Simulation summary

crystal & space group & case & theory & result \\
\hline
SnTiCd$_{2}$O$_{6}$ & R3, No. 146 & +2% equibiaxial strain in (0001) & PET-OMAD-S (machine-learned potential) & E$_{strain}$ 8.956 meV per atom; avg. in-plane stress (+ = tension) 5.724 GPa \\
W$_{3}$TaCN$_{3}$ & Cm, No. 8 & - & PET-OMAD-S (machine-learned potential) & ΔH$_{f}$ -0.17 eV per atom \\